formula; space group; case; functional; remark; result
ordered Hg0.5Zn0.5Te; #156; -; PBEsol; -; formation energy -0.19 eV per atom
MoSiC2; #160; Ta_Mo defect, Ta doping level: 25%; PBE; -; density of states within about 0.4 eV of the Fermi level 0.421 states/eV per atom
1T-HfSe2; #164; two-dimensional structure, layer count 1; MACE-MPA-0+D3(BJ) (machine-learned potential); -; formation energy -1.27 eV per atom
cubic Ag2O; -; (111) facet, 5.4 Å thick film; PBEsol; -; electron affinity 4.66 eV
CoI2; #164; two-dimensional structure, N = 2 layers; LDA; -; net magnetic moment 0.34 μB per atom
rock-salt ScS; Fm-3m; (110) surface, 7.3 Å film; PBEsol; -; work function 3.22 eV
InCu3O2; R-3m; (0001) surface, 13.1 Å film; PBE; -; electron affinity 3.88 eV
Ti2Ta2NbVSi12; C2; -; PET-MAD-S 1.6 (machine-learned potential); -; formation energy -0.49 eV per atom
zinc blende ZnS; #216; neutral Vac_Zn defect, 32-atom host supercell; PBEsol; -; "mean outward shift of the defect site's first shell of neighbours -0.085 Å; largest shift of a host atom 0.085 Å"
Ta4MoWC2N4; #8; -; PET-MAD-S 1.6 (machine-learned potential); -; formation energy -0.72 eV per atom
In7P5As2; R3m; -; PET-OMat-S (machine-learned potential); -; "elastic constant C44 25.66 GPa; Poisson's ratio (Hill average) 0.273; Vickers hardness (empirical estimate) 4.430 GPa"
ScAlCO; #166; P_C defect, 1 in every 8 substituted; LDA; doubtful: it includes the strain energy of another functional's geometry; substitution energy -0.04 eV
W2AlN; #194; (10-10) facet, 9.8 Å thick film; r2SCAN; -; density of states within about 0.2 eV of the Fermi level 0.504 states/eV per atom
WC-type MoP; -; (11-20) facet, 8.0 Å thick film; PBEsol; -; surface energy 2.74 J/m²
Fe2CoNi; #47; (110) facet, 8.1 Å thick film; EAM (force field); -; surface energy 1.59 J/m²
Sb2S3; #166; two-dimensional structure, N = 3 layers; HSEsol; -; ionization potential 5.85 eV
ordered LaCl1.5I1.5; #38; neutral Vac_La defect (8-fold site), 24 atoms per supercell, pure elements as reference; LDA; -; formation energy 8.20 eV
Ba2SbVO6; #225; -; PBEsol; -; volume 13.2 Å³ per atom
SiGe3O8; C2; -; revPBE; doubtful: it includes the strain energy of another functional's geometry; energy of mixing from SiO2 and GeO2 in the P41212 structure 8.348 meV/atom
LiNiOS; #160; (11-20) facet, 4.6 Å thick film; PBE; -; density of states within about 0.2 eV of the Fermi level 0.689 states/eV per atom
Ga3AsSb2; #119; (100) facet, 4.2 Å thick film; HSE06; -; electron affinity 3.75 eV
YNbO4; #4; (100) facet, 10.4 Å thick film; PBE; -; surface energy 0.84 J/m²
ordered RuGe0.5Si0.5; #4; -; PET-OMat-S (machine-learned potential); -; lowest optical phonon at the zone centre (negative if imaginary) 122.9 cm⁻¹
Cd3HgMgSe5; #8; -; PBE; -; mean electron effective mass 0.06 electron masses